Calculated properties

| compound | case | theory | remark | result |
|---|---|---|---|---|
| InAlP2 (P-4m2) with Te on 6.25% of the P sites (1.4×10²¹ cm⁻³) | ordered alloy, periodic array of neutral dopants, at the undoped r2SCAN lattice, no spin-orbit coupling | TASK on r2SCAN geometries | not checked against measurements | shift of the valence band edge on doping (aligned at the host's cores) -0.070 eV; spectral weight kept by the valence band edge 99 %; share of the valence band edge on Te 6.8 % |
| Mo-substituted Zn2SnO4 (P4122) (6.25% Sn-site substitution, [Mo] = 7.7×10²⁰ cm⁻³) | periodically doped with neutral impurities, r2SCAN cell parameters from before doping, excluding SOC | DFT-r2SCAN | not checked against measurements | shift of the valence band edge on doping (aligned at the host's cores) -0.007 eV; spectral weight kept by the valence band edge 99 %; share of the valence band edge on Mo 0.2 %; spin splitting of the valence band edge (minority minus majority) 0.008 eV; shift of the conduction band edge on doping (aligned at the host's cores) 0.075 eV; spectral weight kept by the conduction band edge 97 % |
| rhombohedral InGaZnO4 (R3m) with Pb substituting for 25% of the Ga (3.1×10²¹ dopants per cm³) | crystal with separate Ga and Zn layers, neutral dopants in a periodic supercell, undoped r2SCAN lattice parameters, without SOC | LAK on r2SCAN geometries | not checked against measurements; its carriers are neither clearly free nor bound | shift of the valence band edge on doping (aligned at the host's cores) -0.010 eV; spectral weight kept by the valence band edge 92 %; share of the valence band edge on Pb 0.2 %; spin splitting of the valence band edge (minority minus majority) 0.030 eV |
| heavily oxygen-doped AlSb (F-43m, 1.1×10²¹ dopant atoms/cm³ on 6.25% of the antimony sites) | neutral dopant superlattice, lattice fixed at the undoped r2SCAN+rVV10 value, 3m site, without SOC | DFT-r2SCAN | not checked against measurements | shift of the valence band edge on doping (aligned at the host's cores) -0.059 eV; spectral weight kept by the valence band edge 70 %; share of the valence band edge on O 0.9 %; spin splitting of the valence band edge (minority minus majority) -0.005 eV; shift of the conduction band edge on doping (aligned at the host's cores) 0.028 eV; spectral weight kept by the conduction band edge 71 % |
| InSb (F-43m) with Tl on 3.12% of the In sites (4.5×10²⁰ cm⁻³) | periodic array of neutral dopants, at the undoped r2SCAN+rVV10 lattice, no spin-orbit coupling | HSE06 on r2SCAN geometries | not checked against measurements | shift of the valence band edge on doping (aligned at the host's cores) 0.013 eV; spectral weight kept by the valence band edge 100 %; share of the valence band edge on Tl 0.7 %; shift of the conduction band edge on doping (aligned at the host's cores) -0.043 eV; spectral weight kept by the conduction band edge 99 %; share of the conduction band edge on Tl 2.6 % |
| InP:C (F-43m, N_C = 3.1×10²⁰ cm⁻³, 1.56% of In sites) | neutral dopant superlattice, lattice fixed at the undoped r2SCAN+rVV10 value, 3m site, without SOC | TASK on r2SCAN geometries | not checked against measurements; another form is close in energy, and other methods may prefer it | shift of the valence band edge on doping (aligned at the host's cores) -0.004 eV; spectral weight kept by the valence band edge 81 %; share of the valence band edge on C 0.8 %; spin splitting of the valence band edge (minority minus majority) 0.027 eV |
| diamond (Fd-3m structure) in which tin substitutes for 3.12% of the carbon atoms (5.5×10²¹ impurities per cubic centimeter) | periodically doped with neutral impurities, r2SCAN cell parameters from before doping, excluding SOC | DFT-r2SCAN | not checked against measurements | shift of the valence band edge on doping (aligned at the host's cores) 0.778 eV; spectral weight kept by the valence band edge 62 %; share of the valence band edge on Sn 17 %; shift of the conduction band edge on doping (aligned at the host's cores) 0.008 eV; spectral weight kept by the conduction band edge 83 %; share of the conduction band edge on Sn 7.6 % |
| AlSb (F-43m) with Si on 6.25% of the Sb sites (1.1×10²¹ cm⁻³) | periodic array of neutral dopants, at the undoped r2SCAN+rVV10 lattice, no spin-orbit coupling | TASK on r2SCAN geometries | not checked against measurements | shift of the valence band edge on doping (aligned at the host's cores) 0.133 eV; spectral weight kept by the valence band edge 99 %; share of the valence band edge on Si 4.1 %; shift of the conduction band edge on doping (aligned at the host's cores) 0.072 eV; spectral weight kept by the conduction band edge 100 %; share of the conduction band edge on Si 1.6 % |